DFT results

Crystal & Symmetry & System & Theory & Remark & Result \\
\hline
SnTi$_{3}$ & Cmcm, orthorhombic & (010)-oriented surface, 10.4 Å film & r²SCAN & - & DOS within ~0.2 eV of E$_{F}$ 1.304 states/eV per atom \\
TaTi$_{8}$ & I4/mmm, tetragonal & - & r²SCAN+D3(BJ)-ATM & - & ΔH$_{f}$ 0.08 eV per atom \\
CuGeAsS & R3m & (11-20) surface, 3.8 Å film & HSE12s & - & ionization potential (IP) 5.84 eV \\
SnCu$_{2}$Pd$_{2}$ & C2/m, monoclinic & (001)-oriented surface, 13.6 Å film & HSE06 & doubtful: it includes the strain energy of another functional's geometry & specific surface energy 1.37 J/m² \\
AuPt$_{9}$Nb$_{2}$ & P4/mmm, tetragonal & - & optPBE-vdW & - & DOS within ~0.4 eV of E$_{F}$ 0.530 states/eV per atom \\
Cd$_{2}$SeTe & P4/nmm, tetragonal & - & r²SCAN & - & DOS within ~0.2 eV of E$_{F}$ 0.219 states/eV per atom \\
Cu$_{3}$AsS$_{4}$ & P$\bar{4}$3m, cubic & neutral arsenic antisite on the sulfur site, 32-atom cell & r²SCAN & - & DOS within ~0.4 eV of E$_{F}$ 0.383 states/eV per atom \\
Pd$_{4}$Sr$_{2}$PSb$_{3}$ & P$\bar{4}$m2, tetragonal & tin substituting for antimony (4-fold site), 1 in 12 & r²SCAN+SOC & doubtful: it includes the strain energy of another functional's geometry & substitution energy 0.21 eV \\
NiHfSi$_{2}$ & P4/nmm, tetragonal & (100)-oriented surface, 11.0 Å film & r²SCAN & - & average nearest-neighbor distance ⟨d$_{NN}$⟩ 2.423 angstrom; z$_{max}$ − z$_{min}$ of the slab's atomic positions 9.506 angstrom; shortest interatomic contact 2.174 angstrom \\
Cu2HgSiS4 & Pmn21 & Hf substituting for Hg, 1 in 4 & LDA & doubtful: it includes the strain energy of another functional's geometry & substitution energy -0.78 eV \\
TiCs$_{2}$P$_{2}$ & Ibam, orthorhombic & niobium substituting for titanium, 1 in 6 & HSEsol & - & calculated widest band gap in the vicinity of the Fermi level 0.475 eV; calculated occupied-unoccupied gap 0.475 eV; net magnetic moment of the simulation cell (spin only) 1 Bohr magnetons; maximum site-projected spin moment 0.314 Bohr magnetons \\
AuPt$_{3}$ & Cmmm, orthorhombic & silver substituting for gold, 1 in 8 & PBEsol & - & DOS within ~0.4 eV of E$_{F}$ 1.132 states/eV per atom \\